First-principles data

- intermediate for Nb-O bond breaking in aqueous HF etching of Nb2O5 (cluster model NbO(OH)2-ONbO(OH)2), 3 further explicit waters, etchant at 1 mol/L, a path on which the metal first binds the new group; at this point: with the bond whole and a new group other than water on the metal: ωB97M-V/SMD//B3LYP-D4 Nb–O(leaving group) Wiberg bond index 0.92, IAO charge on the leaving O -0.77 e